Calculated properties

We ran DFT-PBEsol on Si substituting for Ge (5-fold site) in CaPdPtGe2 (space group Cmme) (1 in 12) and found that its ΔE_sub is -0.3 eV.